Calculated properties

compound & space group & method & result \\
\hline
tetragonal NbPt2 & I4/mmm, tetragonal & MACE-MPA-0 (machine-learned potential) & elastic constant C44 92.91 GPa; Poisson's ratio (Hill average) 0.409 \\
rhombohedral zinc cyanamide & R-3m, rhombohedral & PET-MAD-S 1.6 (machine-learned potential) & elastic constant C44 18.60 GPa; Poisson's ratio (Hill average) 0.358; longitudinal speed of sound in a polycrystal 6.380 km/s; transverse speed of sound in a polycrystal 2.996 km/s; elastic Debye temperature 457.7 K \\
V5RuGa2 & P-4m2 & PET-OMAD-S (machine-learned potential) & elastic constant C44 68.48 GPa; Poisson's ratio (Hill average) 0.308; longitudinal speed of sound in a polycrystal 6.098 km/s; transverse speed of sound in a polycrystal 3.210 km/s; elastic Debye temperature 453.4 K \\
tetragonal Pb3HgTe4 & P4/mmm, tetragonal & GFN1-xTB (tight binding) & elastic constant C44 15.08 GPa; Poisson's ratio (Hill average) 0.286; longitudinal speed of sound in a polycrystal 3.954 km/s; transverse speed of sound in a polycrystal 2.165 km/s; elastic Debye temperature 232.4 K \\
hexagonal ordered BaZnSi0.5Ge0.5 & P-6m2, hexagonal & PET-MAD-S 1.6 (machine-learned potential) & elastic constant C44 30.18 GPa; Poisson's ratio (Hill average) 0.216; longitudinal speed of sound in a polycrystal 4.219 km/s; transverse speed of sound in a polycrystal 2.538 km/s; elastic Debye temperature 278.1 K \\
cubic PdAlSn & F-43m, cubic & rev-vdW-DF2 & elastic constant C44 32.28 GPa; Poisson's ratio (Hill average) 0.360; longitudinal speed of sound in a polycrystal 4.371 km/s; transverse speed of sound in a polycrystal 2.046 km/s; elastic Debye temperature 253.6 K \\
tetragonal CaSnTe2 & P4/mmm, tetragonal & SevenNet-l3i5 (machine-learned potential) & elastic constant C44 10.27 GPa; Poisson's ratio (Hill average) 0.271; longitudinal speed of sound in a polycrystal 3.300 km/s; transverse speed of sound in a polycrystal 1.849 km/s; elastic Debye temperature 191.1 K \\
CaMg5As4 & P-3m1 & PET-OMAD-S (machine-learned potential) & elastic constant C44 31.40 GPa; Poisson's ratio (Hill average) 0.263; longitudinal speed of sound in a polycrystal 5.105 km/s; transverse speed of sound in a polycrystal 2.895 km/s; elastic Debye temperature 342.4 K \\
rhombohedral B5As2P3 & R3m, rhombohedral & GFN1-xTB (tight binding) & elastic constant C44 120.4 GPa; Poisson's ratio (Hill average) 0.176; Vickers hardness (empirical estimate) 20.04 GPa; longitudinal speed of sound in a polycrystal 9.219 km/s; transverse speed of sound in a polycrystal 5.778 km/s; elastic Debye temperature 818.5 K \\
tetragonal ordered In0.2Ga0.8Sb & I-4, tetragonal & DFT-PBEsol & elastic constant C44 35.74 GPa; Poisson's ratio (Hill average) 0.260; Vickers hardness (empirical estimate) 4.251 GPa; longitudinal speed of sound in a polycrystal 3.932 km/s; transverse speed of sound in a polycrystal 2.240 km/s; elastic Debye temperature 239.4 K \\
tetragonal Sr3ZnN2O & P4/mmm, tetragonal & MACE-MPA-0+D3(BJ) (machine-learned potential) & elastic constant C44 23.91 GPa; Poisson's ratio (Hill average) 0.282; longitudinal speed of sound in a polycrystal 4.981 km/s; transverse speed of sound in a polycrystal 2.745 km/s; elastic Debye temperature 347.3 K \\
tetragonal ZrAlC2 & P4/mmm, tetragonal & PET-OMat-S (machine-learned potential) & elastic constant C44 94.49 GPa; Poisson's ratio (Hill average) 0.251; longitudinal speed of sound in a polycrystal 8.050 km/s; transverse speed of sound in a polycrystal 4.639 km/s; elastic Debye temperature 674.8 K \\
tetragonal RhPdCu6 & P4/mmm, tetragonal & PET-OMat-S (machine-learned potential) & elastic constant C44 84.08 GPa; Poisson's ratio (Hill average) 0.356 \\
tetragonal Ti2N2O & I4/mmm, tetragonal & PET-OMAD-S (machine-learned potential) & elastic constant C44 22.05 GPa; Poisson's ratio (Hill average) 0.387; longitudinal speed of sound in a polycrystal 8.300 km/s; transverse speed of sound in a polycrystal 3.559 km/s; elastic Debye temperature 498.5 K \\
tetragonal Ta3Pd2Zn & P4mm, tetragonal & MACE-MPA-0 (machine-learned potential) & elastic constant C44 73.34 GPa; Poisson's ratio (Hill average) 0.380; longitudinal speed of sound in a polycrystal 4.110 km/s; transverse speed of sound in a polycrystal 1.808 km/s; elastic Debye temperature 239.6 K \\
tetragonal Sn2CGe & I-42d, tetragonal & PET-OMAD-S (machine-learned potential) & elastic constant C44 64.26 GPa; Poisson's ratio (Hill average) 0.244; Vickers hardness (empirical estimate) 7.443 GPa; longitudinal speed of sound in a polycrystal 4.822 km/s; transverse speed of sound in a polycrystal 2.804 km/s; elastic Debye temperature 334.0 K \\